Simulation summary

At the r²SCAN level, AlB4N5 (I-4) (remark: without LO-TO splitting) shows an ω_max(Γ) of 1050 1/cm.

At the SevenNet-0 (machine-learned potential) level, Ba2Y2AgAuSe2Te4 (Amm2, No. 38) (remark: without LO-TO splitting) shows an ω_max(Γ) of 134 1/cm.

At the GGA-PBEsol level, IrPt4Al5 (P4/m) (remark: without LO-TO splitting) shows an ω_max(Γ) of 359 1/cm.

At the HSE level, the Rh-Pt-Sn compound RhPt2Sn2 (P-3m1, No. 164) (remark: without LO-TO splitting) shows an ω_max(Γ) of 196 1/cm.

At the MACE-MPA-0+D3(BJ) (machine-learned potential) level, Cs2TiSe3 (Cmcm) (remark: without LO-TO splitting) shows an ω_max(Γ) of 342 1/cm.

At the r²SCAN level, Sc3TiIn4 (I4/mmm) (remark: without LO-TO splitting) shows an ω_max(Γ) of 250 1/cm.

At the CHGNet 0.3.0 (machine-learned potential) level, Ti6SeO5 (P-62m, No. 189) (+2% isotropic strain within the (10-10) plane) (remark: without LO-TO splitting) shows an ω_max(Γ) of 378 1/cm.

According to HSE, palladium lead fluoride (PdPbF6) (R-3, No. 148) (-1% isotropic strain within the (0001) plane) (remark: doubtful: it relaxed to a cell whose proportions differ from the given one's by over 8%; without LO-TO splitting) has an ω_max(Γ) of 577 1/cm.